glassy InGaZnO4, O atom (bonded to 2 In, 1 Ga and 1 Zn; 3.85 Å from the defect) at interstitial H (charge -1; as H on metal; nearest metals In at 1.9 Å, Zn at 2.1 Å, Ga at 2.1 Å, Zn at 2.3 Å and In at 3.1 Å) by LAK on r²SCAN geometries (remark: such values missed their lab check; a learned potential made the glass; usually not the lowest form at this charge) => C_Q (e²qQ/h) of ¹⁷O -3.16 MHz